First-principles data

monoclinic ZrO2 in P21/c, Ge on Zr's site next to interstitial O, charge -2, on the O site with 3 Zr at 2.05 to 2.16 Å, atom: Zr with 8 O at 2.06 to 2.48 Å, 1.9 Å from the defect by HSE06 ΔSCF on r2SCAN geometries (remark: such values missed their lab check, which had only other elements) => core-level Zr 3d binding-energy shift (relative to the perfect crystal) -0.69 eV